First-principles data

Formula & Space group & Theory & net magnetic moment μ [μ_B/atom] \\
\hline
tetragonal KNaMnH6 & I-4m2 & DSH & 0.33 \\